Calculated properties

r2SCAN+rVV10 gives an N atom (in C12H33HfN4; bonded to 2 C and Hf; one of 3 alike) of reacted Hf(NEtMe)4 (turned into C12H33HfN4 (with H from the slab, on O)) on amorphous Al2O3 surface with OH at an areal density of 7.2 nm⁻² (adsorption density 0.45 nm⁻²) (remark: one small patch, and a learned potential made the glass; the surface is metastable, as it has a lower form; other products may be lower) an internuclear distance of the nitrogen-carbon bond of 1.45 Å, an internuclear distance of the nitrogen-hafnium bond of 2.04 Å and a z − z(top heavy atom of the adsorbate-free surface) of 2.0 Å.
r2SCAN+rVV10 predicts that an N atom (bonded to 2 C and Si, and to Hf of the surface) of intact adsorbed SiMe2(NMe2)2 on hydroxylated monoclinic HfO2(-111), with 2.3 terminal OH and 2.3 bridging OH per nm² (coverage 0.76 per nm²) has an internuclear distance of the nitrogen-carbon bond of 1.49 Å, an internuclear distance of the nitrogen-silicon bond of 1.81 Å, a length of the N-Hf bond to the substrate of 2.63 Å and a z − z(top heavy atom of the adsorbate-free surface) of 1.1 Å.